[DFT (r2SCAN)] GaB3N3As (Cm), 2D sheet, 2-layer-thick film: calculated VBM–CBM gap = 0.00 eV